Simulation summary

Within r2SCAN, monoclinic CuFeNi2Pt [Cm] (R3m order with 40% unlike pairs) (remark: doubtful: it includes the strain energy of another functional's geometry) is found to have an energy relative to the Pm ordering with 47% unlike pairs of -24.08 meV atom⁻¹.